Simulation summary

LuPt2Al2 (P4/nmm), -1% strain applied along the [110] axis by PBEsol → density of electronic states g(E) within roughly 0.2 eV on either side of the Fermi level 0.453 states/eV per atom, strain-induced change in total energy 0.868 meV/atom, uniaxial tensile stress (negative in compression) -1.621 GPa
LiFeI4 (P2/m), spins alternating (001) planes by rev-vdW-DF2 → density of electronic states g(E) within roughly 0.4 eV on either side of the Fermi level 0.881 states/eV per atom
PbBi2O6 (P-31m), under 7.5 GPa pressure by GLLB-SC → directionally averaged hole effective mass (harmonic mean) 0.525 m_0
Pb3YTe4 (Cmmm) by r2SCAN → calculated bandgap energy 0.00 eV
Zr3O (R-3c), +2.25% strain applied along the [11-20] axis by PBEsol → density of electronic states g(E) within roughly 0.2 eV on either side of the Fermi level 0.463 states/eV per atom, strain-induced change in total energy 3.821 meV/atom, uniaxial tensile stress (negative in compression) 3.163 GPa
LiYbMn2P2 (P-3m1) by r²SCAN+rVV10 (remark: not the ground state; doubtful) → atomic volume 13.5 Å3/atom
CsHgN3O6 (R3), under biaxial strain of -1.5% in the (0001) plane by HSE06 → atomic volume 15.7 Å3/atom
Sn2MnSe3S3 (Cm), under biaxial strain of +1.5% in the (001) plane by rVV10 → atomic volume 24.1 Å3/atom
CoCuAl2 (P4/mmm) by LDA → magnetic moment per atom 0.02 Bohr magnetons per atom
Ag2LaYS4 (I-4m2) by PBEsol → frequency of the lowest Γ-point optical mode (negative values denote imaginary frequencies) -40.05 cm-1
Ba2Ir2Al7In (P2/m) by LDA → calculated bandgap energy 0.00 eV
MnFe3Se4 (P-42m) by r2SCAN (remark: doubtful) → heat of formation -0.44 eV atom⁻¹
Ba5Sr3Ca2Zn2 (I4mm), ordered I4mm structure with 47% unlike-atom pairs by PET-OMat-S (machine-learned potential) → energy relative to the ordered Imm2 structure -5.148 meV/atom
MgCdZn2O4 (R3m), +1% strain applied along the [0001] axis by r2SCAN → mean strain normal to the load axis -0.310 %
YSc2Pd3 (P4/mmm) by r2SCAN → atomic volume 19.0 Å3/atom
CdZnS2 (P-4m2), -0.8% biaxial strain in the (110) plane by vdW-DF-cx → strain-induced change in total energy 0.599 meV/atom, ⟨σ∥⟩ (tension positive) -0.506 GPa
Sn6H16O4P2 (P-1), +1.5% biaxial strain in the (100) plane by r2SCAN → calculated bandgap energy 2.88 eV
Zr4AsSe5 (C2/m), under biaxial strain of +2.4% in the (001) plane by LDA → calculated bandgap energy 0.00 eV
MgZnPbTiO6 (R3) by PET-OMat-S (machine-learned potential) → incompressibility 138 GPa
SnS2 (R-3m), +2.4% uniaxial strain along [1-100] by rev-vdW-DF2 → calculated bandgap energy 0.71 eV; vs expt.: unstrained SnS2 (P-3m1): band gap 2.28 eV (single crystal, 300 K, indirect, XPS and IPES)
CuAlTiSe4 (I-4) by SCAN → atomic volume 24.1 Å3/atom
Ti6Ge2Si (P-62m) by AM05 (remark: doubtful: it includes the strain energy of another functional's geometry) → heat of formation -0.72 eV atom⁻¹
Ta3Co7MoAl (P3m1) by PBEsol → magnetic moment per atom 0.04 Bohr magnetons per atom
Cu4In3Bi (C2/m) by PBEsol → calculated bandgap energy 0.00 eV
tin(IV) selenide (SnSe2) (R3m), under 0.5 GPa pressure by r²SCAN+D3(BJ) → calculated bandgap energy 0.00 eV; vs expt.: SnSe2 (phase not stated) at ambient pressure: band gap 1.0 eV (indirect, bulk)
Ba2AgGa2O6 (C2/m) by r2SCAN → heat of formation -2.08 eV atom⁻¹
Hf4Pt4TlInSb2 (I-4) by r2SCAN → heat of formation -0.98 eV atom⁻¹
Co3Ag4Cu (P2/m) by EAM (force field) → Voigt–Reuss–Hill shear modulus 44.01 GPa, aggregate Young's modulus Y (VRH) 119.6 GPa, ν_VRH 0.359, longitudinal acoustic velocity (polycrystalline average) 4.546 km/s, transverse sound velocity vt of the polycrystalline aggregate 2.134 km/s, θD from elastic constants 293.7 K
Ag2AuIn4 (C2/m) by HSE06 (remark: doubtful: it includes the strain energy of another functional's geometry) → heat of formation -0.07 eV atom⁻¹
Al5Ga3N4As4 (R3m) by PET-MAD-S 1.6 (machine-learned potential) (remark: without LO-TO splitting) → highest optical phonon frequency at Γ 770 cm-1
silver metasilicate (Ag2SiO3) (P212121), under biaxial strain of +1.5% in the (001) plane by SevenNet-l3i5 (machine-learned potential) → strain-induced change in total energy 1.266 meV/atom, ⟨σ∥⟩ (tension positive) 0.965 GPa
trirutile-type magnesium tantalate, under biaxial strain of -1.5% in the (001) plane by PBEsol → directionally averaged hole effective mass (harmonic mean) 1.841 m_0, strain-induced change in total energy 5.536 meV/atom, ⟨σ∥⟩ (tension positive) -5.269 GPa